Calculated properties

| Compound | Space group | Theory | Mn quadrupolar coupling constant C_Q (absolute value) [MHz] | Highest-frequency Mn NQR line [MHz] |
|---|---|---|---|---|
| Sr2MnF6 | P42/mnm | r2SCAN+U | 20.3 | 5.96 |